La2MgTiO6 (R-3) | r2SCAN | formation energy: -3.6 eV atom⁻¹
Hf<sub>3</sub>Zr<sub>3</sub>MnTe<sub>2</sub> (P-62m, No. 189) | r2SCAN | formation energy: -0.5 eV atom⁻¹
ScInO (R-3m, No. 166) | r2SCAN | formation energy: -2.2 eV atom⁻¹
FeNb<sub>4</sub>V<sub>3</sub>Se<sub>20</sub> (Pm, No. 6) | r²SCAN+rVV10 | formation energy: -0.8 eV atom⁻¹
lanthanum gallate (LaGaO<sub>3</sub>) (P4/mbm, No. 127) | r2SCAN | formation energy: -2.9 eV atom⁻¹
gold pentafluoride (AuF<sub>5</sub>) (C2/c, No. 15) | r²SCAN+rVV10 | formation energy: -0.9 eV atom⁻¹
Ag<sub>2</sub>GeBr<sub>4</sub> (Fdd2, No. 43) | r²SCAN+rVV10 | formation energy: -0.5 eV atom⁻¹
Ca<sub>3</sub>PtGa<sub>3</sub>Si<sub>2</sub> (P-62m, No. 189) | r2SCAN | formation energy: -0.7 eV atom⁻¹